First-principles data

diamond cubic Si, substitutional B dopant neighboring a substitutional Pt dopant, in the q = +1 charge state; r2SCAN meta-GGA (remark: such values missed their lab check; one k-point can split like atoms by about 0.3 eV; the frozen core may make Si's shifts 10 to 20% too large); ΔEB(Si 2p) relative to the perfect crystal (initial state, mean of 3 atoms 2.6 Å from the defect centre): 0.31 eV; Si 2p initial-state CLS (binding-energy scale, perfect-crystal reference) of one atom at a distance of 3.0 Å from the defect centre: 0.77 eV; ΔEB(Si 2p) relative to the perfect crystal (initial state, mean of 2 atoms 3.1 Å from the defect centre): 0.71 eV; ΔEB(Si 2p) relative to the perfect crystal (initial state, mean of 5 atoms 3.9 Å from the defect centre): 0.15 eV; ΔEB(Si 2p) relative to the perfect crystal (initial state, mean of 3 atoms 4.6 Å from the defect centre): 0.24 eV; ΔEB(Si 2p) relative to the perfect crystal (initial state, mean of 3 atoms 5.1 Å from the defect centre): 0.31 eV